Calculated properties

monoclinic Ge3Si3N8 in C2, no. 5, indium on the silicon site (InSi) (site 2 of 2), on 1 of 6 sublattice sites | DFT-LDA | lattice parameter a 9.419 angstrom | cell length b 6.787 angstrom | cell length c 6.581 angstrom | doped-site bond distance d_avg, averaged over the 4 nearest neighbours 2.073 angstrom | change in average atomic volume 4.374 %
orthorhombic SnBa2 in Pnma, no. 62, cadmium on the tin site (CdSn), on 1 of 8 sublattice sites | DFT (PBEsol) | lattice parameter a 8.218 angstrom | cell length b 5.652 angstrom | cell length c 10.62 angstrom | doped-site bond distance d_avg, averaged over the 9 nearest neighbours 3.705 angstrom | change in average atomic volume -1.098 %
ZrTiS2Se2 in Pm, Cl substituting for S (next to 1 Ti and 2 Zr), 1 in 8 | r2SCAN+D3(BJ) | lattice parameter a 5.966 angstrom | cell length b 3.598 angstrom | cell length c 6.246 angstrom | doped-site bond distance d_avg, averaged over the 3 nearest neighbours 2.665 angstrom | change in average atomic volume 0.343 %
rock-salt MgTe | DFT (PBE) | lattice parameter a 5.975 angstrom
trigonal Zn2SSe in P3m1, no. 156, phosphorus on the selenium site (PSe) (site 3 of 3), 16.7% P doping | r2SCAN meta-GGA | lattice parameter a 3.878 angstrom | cell length c 19.25 angstrom | doped-site bond distance d_avg, averaged over the 4 nearest neighbours 2.383 angstrom | change in average atomic volume -1.092 %
hexagonal MoTiS4 in P-6m2, no. 187 | PBE+D3(BJ) | lattice parameter a 3.218 angstrom | cell length c 11.87 angstrom
trigonal ZnHgS2 in P3m1, no. 156, antimony on the mercury site (SbHg) (site 2 of 3), on 1 of 9 sublattice sites | DFT (PBE) | lattice parameter a 4.006 angstrom | cell length c 20.40 angstrom | doped-site bond distance d_avg, averaged over the 4 nearest neighbours 2.686 angstrom | change in average atomic volume 0.524 %
cubic Cr4NbTa in F-43m, no. 216 | DFT (PBEsol) | lattice parameter a 6.861 angstrom
orthorhombic VTiO4 in Pmn2_1, no. 31 | DFT (PBE) | lattice parameter a 2.903 angstrom | cell length b 9.272 angstrom | cell length c 4.625 angstrom | density 4.343 g/cm³ | avg. NN distance r_NN 1.905 angstrom | shortest interatomic distance d_min 1.872 angstrom
rhombohedral PbSiGe2 in R3m, no. 160, gallium on the silicon site (GaSi), on 1 of 7 sublattice sites | DFT (PBEsol) | lattice parameter a 4.156 angstrom | cell length c 20.90 angstrom | doped-site bond distance d_avg, averaged over the 4 nearest neighbours 2.507 angstrom | change in average atomic volume 0.075 %
Sn2Si5Ge7 in Cm | r2SCAN meta-GGA | lattice parameter a 6.972 angstrom | cell length b 28.33 angstrom | cell length c 4.034 angstrom
rhombohedral Al4NiPt3 in R3, no. 146, zinc on the nickel site (ZnNi), on 1 of 4 sublattice sites | DFT (PBEsol) | lattice parameter a 6.824 angstrom | cell length c 8.366 angstrom | doped-site bond distance d_avg, averaged over the 7 nearest neighbours 2.687 angstrom | change in average atomic volume 1.177 %
Ga3AlN4 in Pmc21, Ge substituting for Al, 1 in 4 | DFT (PBE) | lattice parameter a 3.210 angstrom | cell length b 11.11 angstrom | cell length c 5.241 angstrom | doped-site bond distance d_avg, averaged over the 4 nearest neighbours 1.936 angstrom | change in average atomic volume 1.847 %
antiperovskite Li3OCl | r2SCAN meta-GGA | lattice parameter a 3.838 angstrom [lab value: a = 3.91 Å (antiperovskite)]
InAlSb2 in P3m1 | r2SCAN meta-GGA | lattice parameter a 4.486 angstrom | cell length c 7.403 angstrom
TiHfCN in P4mm, Zr substituting for Hf (next to 4 C and 2 N), 25% Zr | r2SCAN meta-GGA | lattice parameter a 3.158 angstrom | cell length c 8.901 angstrom | doped-site bond distance d_avg, averaged over the 6 nearest neighbours 2.256 angstrom | change in average atomic volume 0.713 %
tetragonal Al2GaSbAs2 in I-4m2, no. 119 | r2SCAN meta-GGA | lattice parameter a 4.133 angstrom | cell length c 17.54 angstrom | density 4.382 g/cm³ | avg. NN distance r_NN 2.508 angstrom | shortest interatomic distance d_min 2.483 angstrom
tetragonal WGeSi in I4mm, no. 107, tantalum on the tungsten site (TaW), 20% Ta doping | DFT (PBEsol) | lattice parameter a 3.264 angstrom | cell length c 8.051 angstrom | doped-site bond distance d_avg, averaged over the 10 nearest neighbours 2.678 angstrom | change in average atomic volume 1.350 %
MoO2, sheet | DFT (PBEsol) | lattice parameter a 2.798 angstrom | avg. NN distance r_NN 2.024 angstrom | z_max − z_min of the atomic positions 2.438 angstrom | average distance from Mo to its 6 nearest neighbors 2.024 angstrom
tetragonal MoW3O12 in P4mm, no. 99 | DFT (PBEsol) | lattice parameter a 5.320 angstrom | cell length c 7.877 angstrom
tetragonal Ru2NbTi in P4/mmm, no. 123, gold on the ruthenium site (AuRu), on 1 of 16 sublattice sites | DFT (PBEsol) | lattice parameter a 4.394 angstrom | cell length c 3.104 angstrom | change in average atomic volume 1.055 %
trigonal Na3Cl2I in P-3m1, no. 164, selenium on the iodine site (SeI), on 1 of 4 sublattice sites | DFT (PBE) | lattice parameter a 4.138 angstrom | cell length c 10.49 angstrom | doped-site bond distance d_avg, averaged over the 6 nearest neighbours 3.043 angstrom | change in average atomic volume -2.877 %
hexagonal Ni5Y in P6/mmm, no. 191, iron on the nickel site (FeNi) (6-fold site), 10% Fe doping | DFT (PBEsol) | lattice parameter a 4.831 angstrom | cell length c 3.899 angstrom | doped-site bond distance d_avg, averaged over the 6 nearest neighbours 2.390 angstrom | change in average atomic volume 0.942 %
tetragonal Ca2RbAsSe in I-4m2, no. 119 | r2SCAN meta-GGA | lattice parameter a 4.976 angstrom | cell length c 16.40 angstrom